r2SCAN+rVV10 predicts that K4MgS3 (C2/m) has a net spin moment of 0.0 μ_B/atom.

r2SCAN gives the (101) face of sodium zinc selenide Na$_{2}$ZnSe$_{2}$ (#72) a γ$_{surf}$ of 0.4 J/m².

HSE06 gives the magnesium hafnium tantalum oxide Mg$_{3}$HfTa$_{6}$O$_{20}$ (#13) a computed minimum direct band gap of 5.94 eV, a mass per unit volume of 8.03 g/cm³ and a decomposition energy (negative if stable) of 3 meV/atom.

r2SCAN predicts that the (105) surface of tetragonal NdFe2Si2 (I4/mmm, No. 139) has a work function φ of 3.3 eV.

r2SCAN+U predicts that the manganese chromium oxide Mn$_{4}$CrO$_{8}$ (#12) has a mass per unit volume of 4.46 g/cm³.

r2SCAN with independent particles and HSE06's gap, where absorption reaches 1 per μm gives Ba$_{2}$CaB$_{2}$N$_{4}$ (#166) (gap: HSE06, wavelength: 589, thickness: 500) (remark: 0.40 eV above the gap) a threshold energy hν for an absorption coefficient of 1 per micron of 3.70 eV.

r2SCAN predicts that the (010) face of Na$_{2}$PdPtCuAg (#11) (remark: on (010), with the saddle 0.20 eV below the gas) has an energy barrier for dissociating gaseous H$_{2}$O on the surface (r²SCAN) of 0.00 eV.

r2SCAN gives Zn$_{2}$Ge$_{3}$O$_{8}$ (#31) a G of 92 GPa and a modulus of elasticity of 240 GPa.